RbCdSnBr6 (rubidium cadmium tin bromide) in No. 163
functional: r²SCAN+rVV10
average Bader volume of Rb: 29.7 Å³
average Bader volume of Cd: 17.0 Å³
average Bader volume of Sn: 18.7 Å³
average Bader volume of Br: 41.2 Å³

TlBH4 in Imm2
functional: r2SCAN meta-GGA
distance to the convex hull: 11 meV/atom
atomisation energy per atom: 3.01 eV/atom
crystallographic density Dx: 4.68 g/cm^3
formation energy per atom including spin-orbit coupling: -0.045 eV/atom

intermetallic Ti4MnPd3 in No. 123
functional: r2SCAN meta-GGA
plasma energy ħω_p: 2.88 eV
Fermi-surface rms average of vF: 2.56 ×10⁵ m/s
ρλ: 16.9 ×10⁻¹⁶ Ω m²
minimum plasma frequency: 1.48 eV
largest principal value of ωp: 3.36 eV
ρλ along the most favorable axis: 12.5 ×10⁻¹⁶ Ω m²

CuOsBr6 in C2/m
functional: HSE06 hybrid DFT
computed E_gap: 1.63 eV

intermetallic SrFeAl3 in No. 221
functional: r2SCAN meta-GGA
real part ε1 of the complex permittivity for 633 nm light: 18
imaginary dielectric function ε2(633 nm): 14

Ag4SF2 in No. 10
functional: r2SCAN meta-GGA
electronic density of states at the Fermi level N(EF): 0.20 per eV per atom

C4H4N6S4Zn in P212121
functional: r²SCAN+rVV10
conduction-band density-of-states effective mass: 4.1 m_e
effective conduction band density of states (300 K): 2.1e+20 per cm³
gap to the next-higher conduction band: 0.00 eV
effective mass of holes: 14 m_e
valence-band density-of-states effective mass: 12 m_e
effective DOS Nv (T = 300 K): 9.9e+20 per cm³

Ni3InSn5 in P6/mmm
functional: r2SCAN meta-GGA
average Bader volume of Ni: 13.2 Å³
average Bader volume of In: 26.8 Å³
average Bader volume of Sn: 24.0 Å³

Sr7Al4Si9 (strontium aluminum silicide) in No. 42
functional: r2SCAN meta-GGA
ρλ along the worst axis: 105 ×10⁻¹⁶ Ω m²

intermetallic Mn3Pt7 in No. 12
functional: r2SCAN meta-GGA
elastic shear modulus: 84.8 GPa
Young's modulus: 224 GPa
Poisson's coefficient ν: 0.32
crystallographic density Dx: 17 g/cm^3
bulk modulus of elasticity: 211 GPa
Ranganathan–Ostoja-Starzewski anisotropy index: 0.53

ScTaB4 (scandium tantalum boride) in No. 71
functional: r2SCAN meta-GGA
ρλ along the worst axis: 21.4 ×10⁻¹⁶ Ω m²

Cs6OTe2 in No. 225
functional: r²SCAN+rVV10 shifted to the HSE06 gap
n∞: 2.09
ε_inf: 4.36
refractive index at 589 nm: 2.23
photon energy hν at the 1 per micron onset of direct absorption: 3.09 eV
computed absorption onset energy minus bandgap: 0.52 eV
photon energy hν at the 10 per micron onset of direct absorption: 3.49 eV

Mg2NiIn in P4/mmm
functional: r2SCAN meta-GGA
3d-projected local density of states at the Fermi level per eV per nickel atom: 0.49
5s-projected local density of states at the Fermi level per eV per indium atom: 0.081
5p-projected local density of states at the Fermi level per eV per indium atom: 0.40

Ti3CrIn2C2 (titanium chromium indium carbide) in No. 156
functional: r2SCAN meta-GGA
CIELAB lightness L*: 77
colour parameter a*: -1
CIELAB b*: 5
C* (CIELAB color): 5

SrMn2(P2O7)2 in P-1
functional: r²SCAN+U
C24: 5.6 GPa
C25: -14.8 GPa
C26: 1.0 GPa
C34: -15.9 GPa
C35: -8.8 GPa
C36: 15.7 GPa

intermetallic HfNb2Pd5Pt4 in No. 139
functional: r2SCAN meta-GGA
5d-projected local density of states at the Fermi level per eV per hafnium atom: 0.53
4d-projected local density of states at the Fermi level per eV per niobium atom: 0.73
4d-projected local density of states at the Fermi level per eV per palladium atom: 0.17
5d-projected local density of states at the Fermi level per eV per platinum atom: 0.23